| Crystal | Symmetry | System | Functional | Impurity solution enthalpy [eV] | Enthalpy of solution of the dopant at saturation [eV] | Impurity relaxation volume Ω_rel [Å^3] | Dopant–vacancy binding energy [eV] |
|---|---|---|---|---|---|---|---|
| VRu15B24 | P3m1 | dilute V solute | r2SCAN meta-GGA | -1.00 | 1.01 | -0.8 | -0.23 |
| RhNb₁₅N₁₆ | Fmm2 | Rh as a dilute alloying solute | r2SCAN meta-GGA | 2.43 | 2.68 | 1.0 | 0.33 |
| LaHf₁₅N₈ | Imm2 | La as a dilute alloying solute | r2SCAN meta-GGA | 2.59 | 2.59 | 11.8 | 0.33 |
| Nb₄₈Si₁₅Sb | P1 | Sb as a dilute alloying solute | r2SCAN meta-GGA | -0.44 | 1.02 | 9.6 | 0.13 |